compound & symmetry & case & theory & result \\
\hline
trigonal ScGe2GaTe5 & P3m1 & - & optPBE-vdW & calculated band gap 0.00 eV \\
tetragonal Rb2CoF4 & I4/mmm & +1% axial strain in the [110] direction & DFT-r2SCAN & net moment 0.43 μB/atom \\
monoclinic C6HBr2N3O6 & C2 & pressurized to 1.5 GPa & HSE06+D3(BJ) & calculated smallest direct gap 3.531 eV \\
orthorhombic MoCr2Ge & Ama2 & biaxial ε_∥ = -1%, (010) plane & DFT-r2SCAN & density of states within about 0.2 eV of the Fermi level 0.651 states/eV per atom; energy relative to the unstrained cell 3.822 meV/atom; mean in-plane stress, positive in tension -4.796 GPa \\